Calculated properties

ordered LaTe0.75S0.25 (R-3m, #166), (01-18) face; r2SCAN meta-GGA; adsorption energy of intact H2O (r²SCAN) -0.71 eV
HfNb6Mo2 (C2/m, #12), (010) face; r2SCAN meta-GGA; adsorption energy of intact H2O (r²SCAN) -0.88 eV
NiAuIn (Imma, #74), (011) face; r2SCAN meta-GGA; adsorption energy of intact H2O (r²SCAN) -0.46 eV
ScHf2N3 (P-3m1, #164), (10-12) face; r2SCAN meta-GGA; adsorption energy of intact H2O (r²SCAN) -0.69 eV
Cu3Ag2 (P4/m), (121) surface; r2SCAN meta-GGA; adsorption energy of intact H2O (r²SCAN) -0.32 eV
MgHf3N4 (Cmmm, #65), (100) face; r2SCAN meta-GGA; adsorption energy of intact H2O (r²SCAN) -0.69 eV
ordered Hf0.5Ti0.5N (R-3m, #166), (10-14) face; r2SCAN meta-GGA; adsorption energy of intact H2O (r²SCAN) -0.73 eV
VCrIr2 (P4/mmm, #123), (111) face; r2SCAN meta-GGA; adsorption energy of intact H2O (r²SCAN) -0.80 eV